crystal	space group	functional	direction-averaged plasma frequency [eV]
InNi2La2	P4/mbm, tetragonal	r2SCAN, from the Fermi surface	3.62